Calculated properties

We ran PET-OMAD-S (machine-learned potential) on LiNbO3-type magnesium titanate (R3c) ([0001] axis strained uniaxially by -1%) and found that its mean lattice thermal conductivity at 300 K is 11.40 W/(m K), its lattice thermal conductivity across the c axis at 300 K is 11.52 W/(m K), its lattice thermal conductivity along the c axis at 300 K is 11.18 W/(m K) and its mean lattice thermal conductivity at 300 K with a single isotope of each element is 11.52 W/(m K). Experiment gives unstrained MgTiO3 (R-3) a thermal conductivity of 6.7 W/(m K) (ceramic, 298 K, 1.7% porosity) and a thermal conductivity of 7.53 W/(m K) (commercial dielectric ceramic grade).
When Sr3CaF8 (Pm-3m) is calculated with DFT-r2SCAN, the mean lattice thermal conductivity at 300 K is 5.433 W/(m K) and the mean lattice thermal conductivity at 300 K with a single isotope of each element is 5.441 W/(m K).
When SrLu2O4 (Fd-3m) is calculated with PET-OMat-S+D3(BJ) (machine-learned potential), the mean lattice thermal conductivity at 300 K is 10.06 W/(m K) and the mean lattice thermal conductivity at 300 K with a single isotope of each element is 10.07 W/(m K).
We ran DFT-r2SCAN on MgCdHg3Se5 (R3m) (remark: doubtful) and found that its mean lattice thermal conductivity at 300 K is 0.965 W/(m K), its lattice thermal conductivity across the c axis at 300 K is 1.203 W/(m K), its lattice thermal conductivity along the c axis at 300 K is 0.489 W/(m K) and its mean lattice thermal conductivity at 300 K with a single isotope of each element is 0.975 W/(m K).
When tetragonal lanthanum vanadate (I41/amd) ([001] axis strained uniaxially by +3%) is calculated with PET-OMAD-S+D3(BJ) (machine-learned potential), the mean lattice thermal conductivity at 300 K is 2.477 W/(m K), the lattice thermal conductivity across the c axis at 300 K is 2.126 W/(m K), the lattice thermal conductivity along the c axis at 300 K is 3.180 W/(m K) and the mean lattice thermal conductivity at 300 K with a single isotope of each element is 2.479 W/(m K).
When LiSrN (P42/mmc) is calculated with DFT-r2SCAN, the mean lattice thermal conductivity at 300 K is 12.27 W/(m K), the lattice thermal conductivity across the c axis at 300 K is 14.43 W/(m K), the lattice thermal conductivity along the c axis at 300 K is 7.954 W/(m K) and the mean lattice thermal conductivity at 300 K with a single isotope of each element is 12.48 W/(m K).
We ran PET-OMAD-S (machine-learned potential) on Mg7CdO8 (Cmmm) and found that its mean lattice thermal conductivity at 300 K is 10.43 W/(m K) and its mean lattice thermal conductivity at 300 K with a single isotope of each element is 10.76 W/(m K).
When Ge3Si (P-4m2) (2 GPa) is calculated with PET-OMat-S (machine-learned potential), the mean lattice thermal conductivity at 300 K is 50.47 W/(m K), the lattice thermal conductivity across the c axis at 300 K is 52.19 W/(m K), the lattice thermal conductivity along the c axis at 300 K is 47.04 W/(m K) and the mean lattice thermal conductivity at 300 K with a single isotope of each element is 57.00 W/(m K).
When Sn2HfSiO8 (C2/m) is calculated with DFT-PBEsol (remark: doubtful), the mean lattice thermal conductivity at 300 K is 7.530 W/(m K) and the mean lattice thermal conductivity at 300 K with a single isotope of each element is 7.598 W/(m K).
When GaAlAsSb (P3m1) (at 6 GPa) is calculated with PET-OMAD-S (machine-learned potential), the mean lattice thermal conductivity at 300 K is 14.24 W/(m K), the lattice thermal conductivity across the c axis at 300 K is 15.09 W/(m K), the lattice thermal conductivity along the c axis at 300 K is 12.56 W/(m K) and the mean lattice thermal conductivity at 300 K with a single isotope of each element is 14.37 W/(m K).
When strontium telluride (SrTe) (P63/mmc) is calculated with PET-OMAD-S+D3(BJ) (machine-learned potential), the mean lattice thermal conductivity at 300 K is 5.612 W/(m K), the lattice thermal conductivity across the c axis at 300 K is 4.703 W/(m K), the lattice thermal conductivity along the c axis at 300 K is 7.430 W/(m K) and the mean lattice thermal conductivity at 300 K with a single isotope of each element is 5.719 W/(m K).
When Mg3BN3 (P4/mmm) (-2.4% uniaxial strain along [110]) is calculated with PET-OMat-S (machine-learned potential), the mean lattice thermal conductivity at 300 K is 12.90 W/(m K), the lattice thermal conductivity across the c axis at 300 K is 14.72 W/(m K), the lattice thermal conductivity along the c axis at 300 K is 9.278 W/(m K) and the mean lattice thermal conductivity at 300 K with a single isotope of each element is 13.25 W/(m K).